Calculated properties

tetragonal NbCo2Al (P4/mmm, #123) / r²SCAN / volume per atom: 12.6 Å^3/atom
rhombohedral CoNiSi2Ge2 (R-3m, #166) / GGA-PBE / DOS at EF: 0.208 states/eV per atom
indium monosulfide (InS), freestanding sheet, +1.5% in-plane uniaxial strain perpendicular to the shortest lattice vector / rev-vdW-DF2 / min. optical phonon freq. at Γ (imag. as negative): 45.83 1/cm
orthorhombic Sr2HfTiO6 (Amm2, #38), ε_biax = -2.4% in the (001) plane / GGA-PBE (remark: doubtful) / electron band mass: 2.25 m_0